Simulation summary

binary-encounter-Bethe (BEB) theory on Hartree-Fock orbitals with an ωB97M-V threshold predicts that gaseous Y(NH2)3 (name: triamidoyttrium) (remark: not checked against measurements; Hartree-Fock's electronic state may differ from DFT's) has a Maxwellian-averaged ionization rate coefficient at an electron temperature of 2 eV of 5.4e-16 m³/s, a Maxwellian-averaged ionization rate coefficient at an electron temperature of 3 eV of 3.7e-15 m³/s, a Maxwellian-averaged ionization rate coefficient at an electron temperature of 5 eV of 2e-14 m³/s and a Maxwellian-averaged ionization rate coefficient at an electron temperature of 10 eV of 9.4e-14 m³/s. a collision-limit estimate on r2SCAN-D4//PBE0-D3(BJ) predicts that the gas-phase reaction ZnEtCl → ZnCl + Et (remark: not checked against measurements) has a log10 of an upper bound on the high-pressure rate constant in s⁻¹ at 200 °C of -10.7, a log10 of an upper bound on the high-pressure rate constant in s⁻¹ at 300 °C of -5.5 and a log10 of an upper bound on the high-pressure rate constant in s⁻¹ at 400 °C of -1.9. r2SCAN+rVV10 + harmonic transition-state theory on rescaled r2SCAN geometries and vibrations predicts that Iᵢ migration in copper dialuminide (CuAl₂) [I4/mcm, #140] (I kicks out Al and occupies its site en route, parallel to [001], the direction of fastest transport, in 1 bar HI + 1 bar H₂, dilute-solution approximation, ignoring compound precipitation) (remark: not checked against measurements; the small cell strains the interstitial, raising its energy; the small cell strains the saddle, raising its energy; the whole cell distorts at a saddle, so it may depend much on the cell's size; one saddle of the network is mostly a move of host atoms, with an assumed prefactor) has a log₁₀ of the permeability Φ (atoms m⁻¹ s⁻¹) at 100 °C of -53.6, a log₁₀ of the permeability Φ (atoms m⁻¹ s⁻¹) at 400 °C of -22.3 and a log₁₀ of the permeability Φ (atoms m⁻¹ s⁻¹) at 800 °C of -7.6. ωB97M-V without VV10//ωB97X-D3(BJ) predicts that gaseous Bi(OMe)3 (name: trimethoxobismuth) (remark: not checked against measurements) has an orientationally averaged static electronic polarizability of 13.7 Å^3.